{"formula": "ScIrTiSi2", "sg": "C2/m", "xc": "MS-B86bl", "density of states N(E) averaged over approximately EF ± 0.2 eV [states/eV per atom]": 0.435}
{"formula": "GeSi5", "sg": "#13", "xc": "WC", "remark": "doubtful: it includes the strain energy of another functional's geometry", "enthalpy of formation [eV per atom]": 0.01}
{"formula": "CoNi12Ag3", "sg": "#123", "xc": "PBEsol", "remark": "without LO-TO splitting", "highest optical phonon frequency at Γ [cm-1]": 282}
{"formula": "CoRh3As4P4", "sg": "#1", "xc": "r2SCAN", "mean atomic volume [A^3/atom]": 15.8}